{"compound": "InAl3P2As2", "space_group": "R3m", "system": "at 6 GPa", "method": "HSE06", "calculated band gap Eg [eV]": 1.83}
{"compound": "Cu2CdPbSTe3", "space_group": "Cm", "method": "HSE06", "cell volume per atom [Å³ per atom]": 28.7}
{"compound": "ordered In₀.₅Al₀.₅N", "space_group": "R3̄m, no. 166", "system": "at 10 gigapascals", "measured": "In0.5Al0.5N (alloy, wurtzite, P63mc): optical gap = 2.56 eV (film, sputtered on sapphire, degenerate n-type 10^20-10^21 cm-3, Burstein-Moss shifted)", "method": "DD-PBE0", "calculated band gap Eg [eV]": 3.38}
{"compound": "Sr₂MgZr₃N₆", "space_group": "C2/m, no. 12", "method": "SCAN", "remark": "doubtful: it includes the strain energy of another functional's geometry", "ΔEf [eV/atom]": -1.56}
{"compound": "Ga₃P₂Bi", "space_group": "P3m1, no. 156", "method": "r2SCAN", "cell volume per atom [Å³ per atom]": 23.8}
{"compound": "Mn2C", "space_group": "I4/mcm", "system": "on the lattice of Mn2B", "method": "HSE06", "net magnetic moment μ [μB per atom]": 1.86}
{"compound": "Ba2CaB2Se4O2", "space_group": "P-1", "method": "HLE16", "mh* (harmonic average over directions) [m_e]": 1.781}
{"compound": "C₅As₄", "space_group": "R3c, no. 161", "method": "HSE06+D3(BJ)", "calculated smallest direct gap [eV]": 2.805}
{"compound": "Zn₃CdO₂S₂", "space_group": "C2, no. 5", "method": "PBEsol", "bulk elastic modulus [GPa]": 99}
{"compound": "wurtzite AlAs", "system": "at 3 gigapascals", "measured": "AlAs (zinc blende, F-43m) at ambient pressure: smallest direct gap = 3.03 eV (300 K)", "method": "PBEsol", "calculated smallest direct gap [eV]": 1.830}
{"compound": "KRb3Sr4Bi2As2", "space_group": "Imm2", "method": "HSE06", "cell volume per atom [Å³ per atom]": 43.8}
{"compound": "Cd₃Zn₂Sn", "space_group": "P4/mmm, no. 123", "method": "r2SCAN+SOC", "cell volume per atom [Å³ per atom]": 20.4}
{"compound": "Ta₄SiC₂As", "space_group": "P6̄m2, no. 187", "method": "HSE06", "ΔEf [eV/atom]": -0.69}
{"compound": "Mg₄SnSiO₈", "space_group": "F4̄3m, no. 216", "method": "SOGGA11", "cell volume per atom [Å³ per atom]": 10.7}
{"compound": "MgCd2Zn3S6", "space_group": "P3m1", "method": "r2SCAN", "a-axis length [angstrom]": 3.944, "c-axis length [angstrom]": 19.54, "volumetric mass density [g/cm³]": 4.024, "average nearest-neighbour interatomic distance [angstrom]": 2.393}
{"compound": "Bi4SSe3Te2", "space_group": "R3m", "method": "r2SCAN+D3(BJ)", "calculated smallest direct gap [eV]": 0.892}
{"compound": "Hg5Cu", "space_group": "P4/mmm", "method": "PBEsol", "cell volume per atom [Å³ per atom]": 20.7}
{"compound": "TaNbNi", "space_group": "Ima2", "method": "r2SCAN", "mean nearest-neighbour (NN) distance of niobium for a coordination number of 15 [angstrom]": 2.986}
{"compound": "graphite (C)", "space_group": "P6₃/mmc, no. 194", "system": "shear strain of +1.2% between the [112̄0] and [0001] directions", "measured": "unstrained C (graphite, P63/mmc): band gap = 0.0 eV (0 K)", "method": "rVV10", "calculated band gap Eg [eV]": 0.00}
{"compound": "Ga₂Al₂PBi₃", "space_group": "Amm2, no. 38", "method": "PET-OMat-S (machine-learned potential)", "minimum optical phonon frequency ω_min at the Γ point (imaginary modes negative) [cm⁻¹]": 19.33}
{"compound": "LaZrN₂I", "space_group": "P2₁/m, no. 11", "system": "at 2 gigapascals", "method": "HSE06", "cell volume per atom [Å³ per atom]": 22.8}
{"compound": "SrIrZn₂", "space_group": "R3m, no. 160", "method": "TM", "remark": "doubtful: it includes the strain energy of another functional's geometry", "ΔEf [eV/atom]": -0.16}
{"compound": "KAlS2", "space_group": "I-4m2", "method": "MACE-MPA-0 (machine-learned potential)", "bulk elastic modulus [GPa]": 40}
{"compound": "Nb₄Pt", "space_group": "C2/m, no. 12", "method": "r2SCAN", "mean nearest-neighbour (NN) distance of niobium for a coordination number of 14 [angstrom]": 3.007}
{"compound": "BaSrZnWO₆", "space_group": "F4̄3m, no. 216", "method": "LDA", "remark": "without LO-TO splitting", "ω_max(Γ) [cm⁻¹]": 864}
{"compound": "Nb₃GaC₂", "space_group": "P6₃/mmc, no. 194", "method": "r2SCAN", "volumetric mass density [g/cm³]": 7.725, "average nearest-neighbour interatomic distance [angstrom]": 2.302, "a-axis length [angstrom]": 3.122, "c-axis length [angstrom]": 18.97, "mean first-shell distance ⟨R⟩ for the Nb site [angstrom]": 2.210}
{"compound": "K3ScCl6", "space_group": "R-3", "system": "+0.8% uniaxial strain along [0001]", "method": "PBEsol", "energy relative to the unstrained structure [meV atom⁻¹]": 0.102, "stress along the uniaxial loading direction (positive for tension) [GPa]": 0.136}
{"compound": "SrO2", "space_group": "C2/c", "system": "-2.25% biaxial strain in the (001) plane", "method": "r2SCAN", "longest O bond length in the first coordination shell [angstrom]": 1.497, "lattice strain Δd/d0 of the (001) planes [%]": 1.863}
{"compound": "MgZn4SSe4", "space_group": "I-4m2", "system": "+1% uniaxial strain along [001]", "method": "DD-r2SCANH", "calculated smallest direct gap [eV]": 3.187}
{"compound": "W2GeP", "space_group": "P4mm", "method": "HSE06", "cell volume per atom [Å³ per atom]": 14.4}
{"compound": "Pb3Sn3S2Se4", "space_group": "P-3m1", "system": "+2.25% uniaxial strain along [1-100], other dimensions held", "method": "r2SCAN", "remark": "without LO-TO splitting", "ω_max(Γ) [cm⁻¹]": 222}
{"compound": "CO₂", "space_group": "Pna2₁, no. 33", "method": "HSE06", "calculated smallest direct gap [eV]": 10.45}